Computed values

An ordered monolayer of the aminosilane C22H49NSi (O-H* + R-SiMe2(NMe2) → O-SiMe2R* + HNMe2, R = octadecyl) on hydroxylated wurtzite ZnO(0001), with 5.6 bridging OH per nm² was studied in r2SCAN+rVV10 on rev-vdW-DF2 geometries (remark: this kind of calculation missed its lab check; the polar slab has an unscreened field), where its packing density with the lowest energy per molecule (out of 2.22 and 2.77) equals 2.77 molecules/nm².